{"compound": "amorphous-phase InGaZnO4", "system": "O atom (bonded to 4 In; 3.58 Å from the defect) at an O vacancy (charge 0; the missing O was bonded to 1 In, 1 Ga and 1 Zn; nearest metals In at 1.8 Å, Zn at 1.9 Å, Ga at 2.3 Å, In at 2.9 Å and In at 3.5 Å)", "method": "LAK on r2SCAN geometries", "remark": "such values missed their lab check; a learned potential made the glass", "quadrupole coupling C_Q of ¹⁷O [MHz]": -2.37}
{"compound": "gaseous HfF2Cl", "system": "name: chlorodifluorohafnium", "method": "PBE0-D3(BJ)//ωB97X-D3(BJ)", "remark": "not checked against measurements", "vertical ionization energy [eV]": 8.32, "adiabatic ionization energy [eV]": 7.95, "vertical electron affinity [eV]": 1.17, "adiabatic electron affinity [eV]": 1.17, "anion vertical detachment energy [eV]": 1.29}
{"compound": "an isolated pair of neutral Bi atoms", "system": "lowest electronic state found, classical scattering by the repulsive part of the potential, by centre-of-mass energy", "method": "scalar-relativistic ωB97M-V", "remark": "not checked against measurements", "momentum-transfer cross section (at 100 eV) [Å²]": 6.56, "momentum-transfer cross section (at 300 eV) [Å²]": 4.39, "momentum-transfer cross section (at 1000 eV) [Å²]": 2.62, "momentum-transfer cross section (at 3000 eV) [Å²]": 1.49}
{"compound": "β-Si3N4", "system": "vanadium atom occupying a Si lattice site", "method": "HSE06", "distance from the V atom to its nearest neighbour, N (charge +1) [Å]": 1.78, "displacement of the V atom from the lattice site (charge +1) [Å]": 0.05, "distance from the V atom to its nearest neighbour, N (charge 0) [Å]": 1.82, "displacement of the V atom from the lattice site (charge 0) [Å]": 0.08, "distance from the V atom to its nearest neighbour, N (charge -1) [Å]": 1.87, "displacement of the V atom from the lattice site (charge -1) [Å]": 0.14}
{"compound": "monoclinic ZrO2", "space_group": "P21/c, #14", "system": "pair made of a N atom occupying an O lattice site and interstitial H, charge +2, on the O site with 3 Zr at 2.05 to 2.16 Å", "method": "r2SCAN", "Bader charge of O (one atom 4.2 Å from the defect's centre) [e]": -1.35, "Bader charge of O (one atom 4.8 Å from the defect's centre) [e]": -1.34, "Bader charge of O (one atom 4.9 Å from the defect's centre) [e]": -1.34}
{"compound": "zinc-blende SiGe", "space_group": "F-43m, #216", "system": "pair made of the Ge vacancy and interstitial F, an ordered alloy, charge -1, spin 1, about Cs symmetry, nucleus: Si with 4 Ge at 2.40 to 2.41 Å, 2.41 Å from the atom with the most spin, mean of 2 alike", "method": "HSE06", "net spin on the atom (in its Voronoi cell) [electrons]": 0.052, "net s spin on the atom (in its PAW sphere) [electrons]": 0.003, "net p spin on the atom (in its PAW sphere) [electrons]": 0.013, "net d spin on the atom (in its PAW sphere) [electrons]": 0.003}
{"compound": "Σ5 (001) twist grain boundary in CsCl-type RhAl", "method": "r2SCAN + Landauer transport", "remark": "this method missed its lab check on pure metals' clean boundaries", "specific resistance [fΩ m²]": 3.51, "mean electron reflection probability [%]": 62.2, "Landauer conductance per area [×10¹⁵ S/m²]": 0.1775}
{"compound": "perovskite CaTiO3 with 2 substitutional La_Ca and 1 V_Ca in 8 formula units", "system": "lowest arrangement found, stress-free, space group Pmm2, pseudocubic axes a ≤ b ≤ c", "method": "PBEsol", "remark": "not checked against measurements; the perovskite cell's tilts and polarity may come from its cation order; the cell is polar, so this may be a frozen ferroelectric's response; includes local shifts around the defects", "ionic polarization from formal charges [μC/cm²]": 27.8}